Simulation summary

An yttrium-on-germanium substitution in α-quartz GeO2 [P3121] (charge +2, spin 3/2, about C1 symmetry, nucleus: O with 2 Ge at 1.75 Å, 5.13 Å from the atom with the most spin) was studied in hybrid DFT (HSE06) (remark: a lower, rearranged state exists; a state with opposed spins is lower; the ground state is unsure), where its isotropic ¹⁷O hyperfine constant A_iso equals -1.58 MHz, its anisotropic part b of the ¹⁷O hyperfine interaction (A∥ = a_iso + 2b) equals -2.47 MHz, its ¹⁷O NQCC equals -7.23 MHz, its EFG asymmetry (Vxx − Vyy)/Vzz equals 0.33, its net unpaired spin inside the atomic Voronoi polyhedron equals 0.039 electrons and its s contribution to the site's PAW-sphere spin magnetisation equals 0.001 electrons. A chlorine-on-oxygen substitution next to an aluminum-on-zirconium substitution in monoclinic ZrO2 [P21/c] (charge +1, spin 1/2, on the O site with 3 Zr at a mean 2.09 Å, about C1 symmetry, nucleus: O with 1 Al at 1.97 Å and 3 Zr at 2.18 to 2.60 Å, 2.65 Å from the atom with the most spin) was studied in PBEsol on HSE06 geometries (remark: this charge is never the stable one), where its isotropic ¹⁷O hyperfine constant A_iso equals -6.82 MHz, its anisotropic part b of the ¹⁷O hyperfine interaction (A∥ = a_iso + 2b) equals -10.5 MHz and its net unpaired spin inside the atomic Voronoi polyhedron equals 0.067 electrons. A sulfur-on-oxygen substitution next to a hafnium-on-silicon substitution in alpha-quartz SiO2 [P3221] (charge +1, spin 1/2, about C1 symmetry, nucleus: O with 1 Si at 1.61 Å and 1 Hf at 1.89 Å, 2.9 Å from the atom with the most spin) was studied in PBEsol on HSE06 geometries, where its isotropic ¹⁷O hyperfine constant A_iso equals -2.82 MHz, its anisotropic part b of the ¹⁷O hyperfine interaction (A∥ = a_iso + 2b) equals -3.60 MHz, its ¹⁷O NQCC equals -2.61 MHz and its net unpaired spin inside the atomic Voronoi polyhedron equals 0.023 electrons. Ga on Sn's site next to N on O's site in rutile SnO2 [P42/mnm] (charge -1, spin 1/2, about C2v symmetry, nucleus: O with 3 Sn at 2.04 to 2.09 Å, 2.71 Å from the atom with the most spin) was studied in DD-PBE0 on HSE06 geometries, where its isotropic ¹⁷O hyperfine constant A_iso equals 6.49 MHz, its anisotropic part b of the ¹⁷O hyperfine interaction (A∥ = a_iso + 2b) equals -1.09 MHz, its ¹⁷O NQCC equals 6.23 MHz and its net unpaired spin inside the atomic Voronoi polyhedron equals -0.001 electrons. Within PBEsol on HSE06 geometries, a cobalt-on-titanium substitution in rutile TiO2 (charge -2, spin 3/2, about D2h symmetry, nucleus: O with 2 Ti at 1.87 to 1.88 Å and 1 Co at 2.05 Å, 2.05 Å from the atom with the most spin, mean of 2 alike) is found to have an isotropic ¹⁷O hyperfine constant A_iso of -13.9 MHz, an anisotropic part b of the ¹⁷O hyperfine interaction (A∥ = a_iso + 2b) of -1.34 MHz, a ¹⁷O NQCC of -2.06 MHz and a net unpaired spin inside the atomic Voronoi polyhedron of 0.046 electrons. Fe on Ga's site next to Li on Ga's site in β-Ga2O3 [C2/m] (charge 0, spin 5/2, on the Ga site with 4 O at a mean 1.84 Å and the Ga site with 6 O at a mean 2.00 Å, about C1 symmetry, nucleus: O with 1 Li at 2.00 Å and 2 Ga at 2.01 to 2.02 Å, 4.3 Å from the atom with the most spin) was studied in PBEsol on HSE06 geometries (remark: not a gapped ground state in this method), where its isotropic ¹⁷O hyperfine constant A_iso equals -4.75 MHz, its anisotropic part b of the ¹⁷O hyperfine interaction (A∥ = a_iso + 2b) equals -19.1 MHz, its ¹⁷O NQCC equals -8.84 MHz and its net unpaired spin inside the atomic Voronoi polyhedron equals 0.664 electrons. Within r2SCAN on HSE06 geometries, a rhodium-on-aluminum substitution in alpha-Al2O3 (charge -1, spin 1/2, about C1 symmetry, nucleus: O with 3 Al at 1.82 to 1.99 Å and 1 Rh at 2.07 Å, 2.07 Å from the atom with the most spin) (remark: in a test radical the isotropic part was over 25% off the all-electron value) is found to have an isotropic ¹⁷O hyperfine constant A_iso of -14.9 MHz and an anisotropic part b of the ¹⁷O hyperfine interaction (A∥ = a_iso + 2b) of -2.18 MHz. An oxygen vacancy defect next to a boron-on-magnesium substitution in MgO [Fm-3m] (charge +2, spin 1/2, about Cs symmetry, nucleus: O with 6 Mg at 2.08 to 2.13 Å, 3.67 Å from the atom with the most spin) was studied in hybrid DFT (HSE06), where its isotropic ¹⁷O hyperfine constant A_iso equals -14.6 MHz, its anisotropic part b of the ¹⁷O hyperfine interaction (A∥ = a_iso + 2b) equals -2.60 MHz, its ¹⁷O NQCC equals -0.60 MHz, its EFG asymmetry (Vxx − Vyy)/Vzz equals 0.78, its net unpaired spin inside the atomic Voronoi polyhedron equals 0.017 electrons and its s contribution to the site's PAW-sphere spin magnetisation equals 0.002 electrons. An oxygen vacancy defect next to a gallium-on-hafnium substitution in HfZrO4 [Pc] (polar orthorhombic phase, Hf and Zr in alternate (001) planes, charge 0, spin 1/2, on the O site with 2 Hf and 1 Zr at a mean 2.11 Å, about C1 symmetry, nucleus: O with 1 Hf at 2.03 Å, 1 Ga at 2.05 Å and 1 Zr at 2.15 Å, 2.05 Å from the atom with the most spin) was studied in hybrid DFT (HSE06) (remark: this charge is never the stable one), where its isotropic ¹⁷O hyperfine constant A_iso equals -77.4 MHz, its anisotropic part b of the ¹⁷O hyperfine interaction (A∥ = a_iso + 2b) equals -12.2 MHz, its ¹⁷O NQCC equals -2.55 MHz, its EFG asymmetry (Vxx − Vyy)/Vzz equals 0.74, its net unpaired spin inside the atomic Voronoi polyhedron equals 0.093 electrons and its s contribution to the site's PAW-sphere spin magnetisation equals 0.009 electrons. A hafnium-on-lanthanum substitution next to a fluorine-on-oxygen substitution in hexagonal La2O3 (charge -1, spin 1/2, on the O site with 6 La at a mean 2.73 Å, about C1 symmetry, nucleus: O with 4 La at 2.32 to 2.39 Å, 2.37 Å from the atom with the most spin) was studied in r2SCAN on HSE06 geometries (remark: the cell is far too small for this state; in a test radical the isotropic part was over 25% off the all-electron value), where its isotropic ¹⁷O hyperfine constant A_iso equals -4.24 MHz and its anisotropic part b of the ¹⁷O hyperfine interaction (A∥ = a_iso + 2b) equals -3.84 MHz. The copper interstitial next to a lutetium-on-hafnium substitution in monoclinic HfO2 (charge -1, spin 1/2, about C1 symmetry, nucleus: O with 4 Hf at 2.08 to 2.30 Å and 1 Cu at 2.22 Å, 2.22 Å from the atom with the most spin) was studied in hybrid DFT (HSE06) (remark: this charge is never the stable one), where its isotropic ¹⁷O hyperfine constant A_iso equals -50.2 MHz, its anisotropic part b of the ¹⁷O hyperfine interaction (A∥ = a_iso + 2b) equals -10.0 MHz, its ¹⁷O NQCC equals 1.21 MHz, its EFG asymmetry (Vxx − Vyy)/Vzz equals 0.15, its net unpaired spin inside the atomic Voronoi polyhedron equals 0.073 electrons and its s contribution to the site's PAW-sphere spin magnetisation equals 0.006 electrons. The hydrogen interstitial next to a hafnium-on-yttrium substitution in C-type Y2O3 (charge +1, spin 1/2, on the Y site with 6 O at a mean 2.28 Å, about C1 symmetry, nucleus: O with 4 Y at 2.26 to 2.33 Å and 1 H at 2.42 Å, 2.42 Å from the atom with the most spin) was studied in hybrid DFT (HSE06) (remark: this charge is never the stable one), where its isotropic ¹⁷O hyperfine constant A_iso equals -20.9 MHz, its anisotropic part b of the ¹⁷O hyperfine interaction (A∥ = a_iso + 2b) equals -13.8 MHz, its ¹⁷O NQCC equals -1.26 MHz, its EFG asymmetry (Vxx − Vyy)/Vzz equals 0.54, its net unpaired spin inside the atomic Voronoi polyhedron equals 0.080 electrons and its s contribution to the site's PAW-sphere spin magnetisation equals 0.003 electrons. A manganese-on-zinc substitution in zincite (ZnO) (charge 0, spin 5/2, about C3v symmetry, nucleus: O with 3 Zn at 1.96 to 1.97 Å and 1 Mn at 2.04 Å, 2.04 Å from the atom with the most spin) was studied in r2SCAN on HSE06 geometries (remark: in a test radical the isotropic part was over 25% off the all-electron value), where its isotropic ¹⁷O hyperfine constant A_iso equals -9.01 MHz and its anisotropic part b of the ¹⁷O hyperfine interaction (A∥ = a_iso + 2b) equals -0.64 MHz. Within hybrid DFT (HSE06), a nitrogen-on-oxygen antisite next to a boron-on-silicon substitution in sinoite (Si2N2O) (charge -1, spin 1/2, about C1 symmetry, nucleus: O with 2 Si at 1.61 to 1.63 Å, 5.01 Å from the atom with the most spin) is found to have an isotropic ¹⁷O hyperfine constant A_iso of -2.97 MHz, an anisotropic part b of the ¹⁷O hyperfine interaction (A∥ = a_iso + 2b) of -0.40 MHz, a ¹⁷O NQCC of -5.36 MHz, an EFG asymmetry (Vxx − Vyy)/Vzz of 0.11, a net unpaired spin inside the atomic Voronoi polyhedron of 0.002 electrons and a p-orbital spin population in the atom's PAW sphere of 0.002 electrons. A magnesium-on-zinc substitution next to a lithium-on-zinc substitution in InGaZnO4 [P2/m] (Ga and Zn ordered in rows, charge 0, spin 1/2, about C1 symmetry, nucleus: O with 2 Ga at 1.86 to 2.11 Å and 2 Zn at 2.03 to 2.04 Å, 2.65 Å from the atom with the most spin) was studied in PBEsol on HSE06 geometries, where its isotropic ¹⁷O hyperfine constant A_iso equals 0.01 MHz, its anisotropic part b of the ¹⁷O hyperfine interaction (A∥ = a_iso + 2b) equals -11.0 MHz, its ¹⁷O NQCC equals -2.53 MHz and its net unpaired spin inside the atomic Voronoi polyhedron equals 0.064 electrons.